First-principles data

1. the gas-phase abstraction Pt(MeCp)(CH3)3 + O → Pt(MeCp)(CH2)(CH3)2 + OH: ωB97M-V//ωB97X-D3(BJ) (remark: this method missed its lab check on activation energies) H(TS) − H(separated reactants) at 298 K on the triplet (S = 1) surface -3.6 kJ mol⁻¹